Simulation summary

Compound & Symmetry & System & Functional & Remark & Result \\
\hline
amorphous In-Ga oxide (In:Ga = 2:1) & - & Ga atom (bonded to 4 O; to 5 O without the defect; 3.80 Å from the defect) at interstitial H (charge -1; as a hydroxyl; nearest metals In at 2.4 Å, In at 2.5 Å, In at 2.5 Å, In at 2.6 Å and Ga at 3.0 Å) & DFT-r2SCAN & such values missed their lab check; a learned potential made the glass; metals trap two of the electrons, and in HSE06 such forms are almost never as stable as charge +1; includes a lasting rearrangement of the glass; the sign means little, as η is near 1 & C_Q(⁷¹Ga) 17.6 MHz; quadrupolar asymmetry parameter η$_{Q}$ 0.90 \\
gas-phase insertion TaH3Cp2 + SiH2 → TaH2(SiH3)Cp2 & - & - & PBE0-D3(BJ)//ωB97X-D3(BJ) & the same calculation in ωB97M-V missed its lab check on activation energies & enthalpy of activation at 298 K (singlet pathway, from separated reactants) -128.9 kJ/mol \\
amorphous oxide with a metal composition of In:Ga:Zn = 1:4:1 & - & In atom (bonded to 5 O; 3.08 Å from the defect) at interstitial H (charge -1; as H on metal; nearest metals Zn at 1.8 Å, In at 1.9 Å, Ga at 2.9 Å, Zn at 2.9 Å and In at 3.1 Å) & LAK on r2SCAN geometries & such values missed their lab check, which had only other elements; a learned potential made the glass; usually not the lowest form at this charge & ¹¹⁵In nuclear quadrupole coupling constant (C_Q) 306 MHz \\
In-doped BaZrO$_{3}$ perovskite with 1 In on Zr sites and 1 interstitial hydrogen per 8 f.u. & - & lowest in energy of the configurations tested, no applied stress, space group Pm, referred to pseudocubic axes a ≤ b ≤ c & PBEsol on r2SCAN+rVV10 geometries & not checked against measurements & site-averaged aa component of the H Born effective charge tensor 0.61 e; average Born effective charge of H along the b axis 0.76 e; mean Born effective charge Z*$_{cc}$ of H 0.36 e \\
beta-Ga$_{2}$O$_{3}$ & C2/m & substitutional Se impurity at the O site (SeO), threefold-coordinated O site with two octahedral Ga neighbors, charge state +2, Se relaxed off-site, no free-carrier scattering, 1×10²⁰ defects/cm³ & r2SCAN + T-matrix and Boltzmann transport & this method missed its lab check on dopants that give free carriers; the longest shear waves are probably too slow & average mass-only phonon-defect scattering rate at 1 THz 0.068 ns⁻¹ \\
antipolar o-HfO$_{2}$ (Pbca) with 6.25% of cation sites occupied by Mg and 6.25% by Mo & - & zero stress, one Hf$_{28}$Mg$_{2}$Mo$_{2}$O$_{64}$ special quasirandom structure (SQS) & HSE06 on r2SCAN+rVV10 geometries & not checked against measurements & shift of the highest occupied level from its position in the polar Pca2_1 phase, using anion alignment -0.11 eV; conduction-band-minimum shift from the polar Pca21 phase's value, anion-aligned -0.07 eV \\
Al3 Pt2 & P$\bar{3}$m1 & N at a vacancy of Pt near Pt on Al's site, replacing one 1a Al atom & PBEsol + defect scattering theory & not checked against measurements & isotropic average of the dilute-limit defect resistivity per at.% 57.4 μΩ cm per at.% \\
aqueous [Cu(C6H5O)(H2O)] & - & linear, singlet, ligand bound by 1 phenolic O; ligand, in any protonation state: phenolate & ωB97M-V/SMD//B3LYP-D4 with no outer waters & - & Cu IAO atomic charge 0.72 e; intrinsic atomic orbital charge on the phenolate ligand -0.83 e; IAO charge on the water ligand 0.11 e; maximum hydrogen IAO charge 0.446 e \\
the reaction HCOOH* → HCO* + OH* on Ru(0001) precovered with 2.5 acac per nm² & - & 1.59 nm² cell, acac: acetylacetonate & harmonic transition-state theory on optB88-vdW//rev-vdW-DF2 & the same calculation in rev-vdW-DF2 missed its lab check on clean surfaces' barriers; any barrier to entering the layer is left out & log10(reaction probability per collision from the gas) at 300 °C, site blocking by the layer ignored 0.0 \\
CH3N(C)CH2CNCH* → CH3N(C)CH2CNC* + H* on Co(0001) & - & - & rev-vdW-DF2 & not checked against measurements & Δ$_{r}$E for separately adsorbed species -0.26 eV \\
SiH2(NEt2)2 adsorbed on Ge(100)-(2×1), with one OH and one H on each dimer, and every OH on the same side of the row & - & adsorbed as the whole molecule, 0.39 per square nanometre & r2SCAN+rVV10 & at best metastable, as a reacted form is lower in r2SCAN+rVV10 & net charge of the adsorbed species by Bader partitioning 0.06 e; change in vacuum level on adsorption -0.30 eV \\
alpha-Al$_{2}$O$_{3}$ (0001) bearing 15.3 bridging OH per nm², with 5.1 OH per nm² replaced by Br & - & removal of one surface atom as AlBr3(g), surface area of 1.37 nm² per cell & RPBE//r2SCAN+rVV10 & not checked against measurements; a rebuilt layer, which a real surface needn't reach; an upper bound & removal energy of the most easily removed site found, with surface species providing any ligands 0.97 eV \\